formula & symmetry & system & method & remark & result \\
\hline
face-centered cubic Pt & - & Pt vacancy diffusion, path: a nearest-neighbour hop & PBEsol & this method missed its lab check & energy barrier to migration with the cell volume changed hydrostatically by -1.5% 1.445 eV; energy barrier to migration with the cell volume changed hydrostatically by +1.5% 1.308 eV; E$_{m}$ at -2% biaxial (111) in-plane strain, most favourable orientation 1.350 eV; E$_{m}$ at +2% biaxial (111) in-plane strain, most favourable orientation 1.259 eV; activation energy for migration in the most favorable orientation, uniaxially stressed along [100] to -1% strain 1.331 eV; activation energy for migration in the most favorable orientation, uniaxially stressed along [100] to +1% strain 1.268 eV \\
interstitial O solute at the Σ9 symmetric tilt grain boundary with boundary plane (221) and tilt axis [1$\bar{1}$0] in the CsCl-type phase of NiAl & - & solute coverage of 4.06 nm⁻² & r2SCAN & a lower structure may exist & min. O-Al interatomic distance, d$_{min}$ 1.81 Å; min. O-Ni interatomic distance, d$_{min}$ 2.04 Å; oxygen solute charge by Bader partitioning -1.79 e; solute-induced expansion normal to the boundary (relative to the clean boundary) 0.14 Å \\
Rh(CH$_{3}$)(PF$_{3}$)$_{2}$(ads) → Rh(PF$_{3}$)$_{2}$(ads) + CH$_{3}$(ads) on mixed-terminated (Al/Rh) RhAl(110) & - & - & optB88-vdW//rev-vdW-DF2 & the same calculation in rev-vdW-DF2 missed its lab check & activation barrier relative to the adsorbed reactant 0.15 eV \\
gaseous SnO(OH) & - & name: hydroxooxotin & binary-encounter-Bethe (BEB) theory on Hartree-Fock orbitals with an ωB97M-V threshold & not checked against measurements & electron-impact ionization rate constant (Maxwellian EEDF, T$_{e}$ = 2 eV) 1.4e-16 m³/s; electron-impact ionization rate constant (Maxwellian EEDF, T$_{e}$ = 3 eV) 1.2e-15 m³/s; electron-impact ionization rate constant (Maxwellian EEDF, T$_{e}$ = 5 eV) 8.2e-15 m³/s; electron-impact ionization rate constant (Maxwellian EEDF, T$_{e}$ = 10 eV) 4.4e-14 m³/s \\
single O atom inserted into amorphous Ta$_{36}$Si$_{14}$N$_{50}$ & - & in one cell, at the most stable site, with nearby atoms Si 1.73, Ta 2.00, Ta 2.64 Å away & r2SCAN & a learned potential made the glass & O net atomic charge (Bader partitioning) -1.45 e; approximate V̄_O per atom -2.1 Å³; Δr$_{max}$ over all host atoms (found for Ta) 0.83 Å \\
CuLa$_{2}$Ge$_{6}$ & Amm2 & DFT-r2SCAN optimised structure, b$_{0}$ < a$_{0}$ < c$_{0}$ & LAK + Boltzmann transport with a constant mean free path & the same calculation in r2SCAN missed its lab check; so anisotropic that a polycrystal's value can lie far from the mean & Hall carrier concentration n$_{H}$ at 295 K (from the magnitude of the mean R$_{H}$) 0.605 ×10²² cm⁻³; Hall mobility μ$_{H}$ at 295 K per nanometer of mean free path 3.90 cm²/(V s) \\
gas-phase dissociation NiH(acac) → NiH + acac & - & acac: acetylacetonato & PBE0-D3(BJ)//ωB97X-D3(BJ) & not checked against measurements & dissociation energy at 0 K 3.55 eV \\
the gas-phase dissociation Zn(OH)(dmap)⁺ (rearranged) → Zn(dmap) + OH⁺ & - & dmap: 1-dimethylamino-2-propoxo & ωB97M-V//ωB97X-D3(BJ) & not checked against measurements & 0 K dissociation energy 9.34 eV \\
bare copper(111) & - & inhibitor layer of trimethoxy(phenyl)silane (bound by SiPh(OMe)3 → SiC9H13O3* + ½ H2), slab cell with a surface area of 1.48 nm² & r²SCAN+rVV10 & this method missed its lab check on layers' densities and losses; the full layer is unfavourable at 200 °C and 100 Pa; this layer may not form & differential adsorption reaction energy per molecule, 1.3 → 2 molecules/nm² (negative = exothermic) -0.08 eV; differential adsorption reaction energy per molecule, 2 → 2.7 molecules/nm² (negative = exothermic) 0.48 eV \\
KZrS2 & R-3m & r2SCAN structure & HSE06 + Boltzmann transport with a constant mean free path & the same calculation in r2SCAN missed its lab check; the lattice has imaginary phonons at 295 K in one or more functionals; so anisotropic that a polycrystal's value can lie far from the mean; numerically unsure, as it hardly conducts in one direction & initial slope dρ_H/dB of the ordinary Hall resistivity for B ∥ a at 295 K (negative if electron-like) -2.97 ×10⁻¹⁰ m³/C; R$_{H}$ (ordinary, B → 0, B ∥ c, T = 295 K, negative if electron-like) -4.47 ×10⁻¹⁰ m³/C; ordinary Hall effect (OHE) coefficient averaged over orientations at 295 K (weak field, negative for electrons) -3.47 ×10⁻¹⁰ m³/C \\
hydroxylated m-ZrO$_{2}$($\bar{1}$11) with 4.5 × 10¹⁴ bridging OH/cm² & - & reaction O-H* + Ru(tmm)(CO)3 → O-Ru(CO)3(tmm·H)* (Ru(tmm)(CO)3 = tricarbonyl(trimethylenemethane)ruthenium) at a full inhibitor layer of bis(dimethylamino)dimethylsilane (bound by SiMe2(NMe2)2 + H* → SiC4H12N* + C2H7N; 2.3 per nm²), in-plane cell area 1.33 nm², pressure of the gas 10 Pa & transition-state theory on rev-vdW-DF2//r²SCAN+rVV10 & not checked against measurements; from a constrained structure, not a true saddle; other bonds change too; the reference layer relaxed to a lower form; with estimated vibrations & Arrhenius E$_{a}$ of the reaction from the adsorbed state at 250 °C 4.58 eV; log10 of the forward rate constant from the adsorbed state (s⁻¹) at 250 °C -30.9; base-10 logarithm of the reactive sticking coefficient, 250 °C -46.4 \\
Al substituting for Sc at the Σ5 (310)[001] symmetric tilt grain boundary in L12 Al3Sc & - & 1.89 solute atoms per nm² & r2SCAN & - & nearest-neighbor Al-Al distance (shortest) 2.84 Å; min. Al-Sc interatomic distance, d$_{min}$ 3.17 Å; solute-induced expansion normal to the boundary (relative to the clean boundary) -0.11 Å \\